First-principles data

- ZrPt2Au (space group I-4m2): r2SCAN L* value 77, a* -2, CIE 1976 b* coordinate -1, chroma C* 2